DFT results

MgO(100) slab with 11.4 HF per nm² adsorbed on its originally bare surface, 1.41 nm^2 surface supercell by r2SCAN+rVV10 (remark: a rebuilt layer, which a real surface needn't reach) -> shift of the vacuum level from the unmodified surface, relative to the potential deep in the slab 0.06 eV
amorphous InGaZnO4, In atom (with a share of the trapped electrons; neighbours O at 2.04, 2.19 and 2.22 Å; nearest metal Ga at 2.63 Å; 2.53 Å from the defect) at an O vacancy holding one H (charge -1; as H on metal; the missing O was bonded to 1 In and 3 Ga; nearest metals Ga at 2.0 Å, Ga at 2.2 Å, Ga at 2.5 Å, In at 2.5 Å and In at 2.9 Å) by HSE06 ΔSCF on r2SCAN geometries (remark: not checked against measurements; a learned potential made the glass; metals trap two of the electrons, and in HSE06 such forms are almost never as stable as charge +1; without the cell's charged background, about 0.2 eV higher per unit of positive charge) -> In 3d binding energy relative to the average for indium in the defect-free film 0.14 eV